An ultrathin sheet of CaTlSCl was studied in r²SCAN+rVV10, where its calculated energy band gap equals 3.24 eV.
Within HSE03, tetragonal MgNbFeCo (space group P4/mmm) (2 + 2 superlattice) is found to have a calculated energy band gap of 0.00 eV.
chalcopyrite copper aluminum telluride was studied in HSE06, where its calculated energy band gap equals 2.21 eV. In experiments on CuAlTe2 (I-42d), the band gap is 2.06 eV (chalcopyrite, 300 K).
Within DD-PBE0, KAuCl4 (space group C2/c) is found to have a calculated energy band gap of 4.53 eV.
Within PBEsol, IrCd2Sn2 (space group P4/nbm) (2 + 2 superlattice) is found to have a calculated energy band gap of 0.00 eV.
Sc2Cu4Al3Ga3 (space group P6/mmm) (2 + 2 superlattice) was studied in PBEsol, where its calculated energy band gap equals 0.00 eV.
Within optB86b-vdW, monoclinic TaTiSi4 (space group P2/c) (2 + 2 superlattice) is found to have a calculated energy band gap of 0.00 eV.
Within DD-RSH-CAM, monoclinic Ba2CPNIBr (space group Cm) (1 + 1 superlattice) is found to have a calculated energy band gap of 4.43 eV.
4H-GeC (space group P63mc) was studied in HSE06, where its calculated energy band gap equals 3.03 eV.
PbSnSe2 (space group R3m) was studied in HSE06, where its calculated energy band gap equals 0.89 eV.
Within rSCAN, stannite copper cadmium germanium selenide (space group I-42m) is found to have a calculated energy band gap of 0.17 eV. As measured, it has a band gap of 1.29 eV (α, stannite type).
Within HSE06, SnS (space group P21/m) is found to have a calculated energy band gap of 0.65 eV. Experimentally, SnS (orthorhombic, Pnma) has a band gap of 1.08 eV.
Within HSE06, rhombohedral niobium diboride (space group R-3m) is found to have a calculated energy band gap of 0.00 eV. In the lab, NbB2 (AlB2 type, P6/mmm) shows a band gap of 0 eV (a metal, no gap).
Rb2Pt3Se2S2 (space group Fmm2) (1 + 1 superlattice) was studied in GW (G0W0@PBE), where its calculated energy band gap equals 2.09 eV.
monoclinic MgCdTe2 (space group C2/m) was studied in HSE06, where its calculated energy band gap equals 0.00 eV.
monoclinic BaSr2TeS2 (space group Cc) was studied in PBEsol, where its calculated energy band gap equals 1.74 eV.